DFT results

Formula & Symmetry & System & Functional & Calculated band gap [eV] \\
\hline
Tl3Al3P3SbAs2 & P31m & at 8 GPa & B3LYP & 1.56 \\